DFT results

Al interstitial in a-ZrO$_{2}$, charge state +3, ground-state site in each structural model, averaged over models | DFT-r2SCAN (remark: a learned potential made the glass) | electrons lost by Al according to Bader charge analysis: 2.58 e | net spin moment: 0 μ_B
Pca2₁ Hf$_{0.5}$Zr$_{0.5}$O$_{2}$ with 6.25% Ti on the cation sites, (001)-oriented film at -2% epitaxial strain, biaxial, one Hf$_{15}$Zr$_{15}$Ti$_{2}$O$_{64}$ special quasirandom structure, uniform switching through the t-phase | HSE06 on r2SCAN+rVV10 geometries | computed band gap E$_{g}$ (at the transition state): 4.90 eV
Si-terminated (112) slab of tetragonal WSi$_{2}$ with Ni substituted at one Si site 0.5 Å below the surface | RPBE on rescaled rev-vdW-DF2 geometries (remark: the same calculation in rev-vdW-DF2 missed its lab check on pure metals) | Ni-for-Si replacement energy (reference states: ferromagnetic solid for Ni, elemental solid for Si): -0.11 eV | segregation energy relative to the equivalent site 4.4 Å below the surface (negative if this site is favored): -1.51 eV
the reaction O3* → O2* + O* on Rh(111) precovered with 6.0 O per nm², 1.01 nm² cell | rev-vdW-DF2 | transition-state O–O bond length for the bond being broken: 1.53 Å | ν‡ (magnitude of the imaginary frequency, fixed slab): 331 1/cm | transition-state net Bader charge of the adsorbate: -0.69 e | ZPE correction to E$_{a}$,fwd: -0.02 eV
β-phase Si$_{3}$N$_{4}$ (0001) surface with areal densities of 6.0 NH$_{2}$/nm² and 6.0 NH/nm², band of the symmetric N-H stretch of weakly hydrogen-bonded NH2 bonded to Si (7 modes per cell) at the reacting site before the step N-H* + MoF6 → N-MoF5* + HF, supercell cross-section 1.5 nm² | DFT-PBEsol (remark: such values missed their lab check in r2SCAN+rVV10) | intensity-weighted mean harmonic frequency: 3367 1/cm
dissociative electron attachment to gas-phase PCl$_{2}$Br yielding Br⁻ and PCl$_{2}$ | CCSD(T)//ωB97X-D3(BJ) (remark: not checked against measurements) | minimum energy thermochemically required for the reaction at 0 K: -0.70 eV
the reaction Al(N(CH3)2)(Me-amd)* → Al(Me-amd)* + N(CH3)2* on Al/Ir-terminated IrAl(110), Me-amd: N,N'-dimethylacetamidinate | optB88-vdW//rev-vdW-DF2 (remark: the same calculation in rev-vdW-DF2 missed its lab check) | activation barrier relative to the adsorbed reactant: 0.98 eV
O-site vacancy in amorphous quaternary In–Ga–Zn–O, In:Ga:Zn = 1:1:4, structure 4, 156 atoms per cell | DFT-r2SCAN (remark: a learned potential made the glass; not checked against measurements; the RPA puts such levels lower in energy; corrected for the glass's own relaxation) | (+2/0) charge transition level below the conduction band minimum, between the most stable site of each charge state: -0.25 eV